Simulation summary

compound  space group  functional  remark  result  expt.
O3-type NaCrS2  R-3m  PBEsol  -  density ρ 3.324 g/cc; mean nearest-neighbour distance 2.505 Å; a 3.538 Å; unit-cell edge length c 19.23 Å; ⟨d_NN⟩ (Na site, 6-fold coordination) 2.820 Å  density 3.3 g/cm³ (caswellsilverite, calculated from cell, X-ray), a = 3.53 Å (α-NaFeO2 type, hexagonal axes)
orthorhombic SnGeSi₂O₈  Pmmm, no. 47  PBE0@PBE  -  theoretical bandgap 4.80 eV  -
hexagonal Au₆CTe  P6̄m2, no. 187  PET-OMat-S (machine-learned potential)  -  cell volume per atom 19.9 Å3/atom  -
monoclinic PdN₆H₁₂O₄  C2/m, no. 12  PBEsol  doubtful: it includes the strain energy of another functional's geometry  formation energy -0.46 eV atom⁻¹  -